Simulation summary

r2SCAN ΔSCF on r2SCAN+rVV10 geometries predicts that a surface Ti atom (bonded to 8 Si, and to F of the adsorbate; 0.1 Å above the adsorbate-free surface's top heavy atom; one of 4 alike) beside reacted MoF6 (split into F4Mo (on Si and Ti) and 2 × F (on Ti)) on bare C54-TiSi2(001) (coverage 0.64 per nm²) (remark: its lab check passed, but had no case like this; the thin slab distorts; the surface is metastable, as it has a lower form; other products may be lower) has a core-level Ti 2p3/2 binding-energy shift (relative to the substrate's own line) of 0.94 eV, an initial-state part of the Ti 2p3/2 shift (relative to the substrate's own line) of 1.25 eV and a final-state (screening) part of the Ti 2p3/2 shift (relative to the substrate's own line) of -0.31 eV.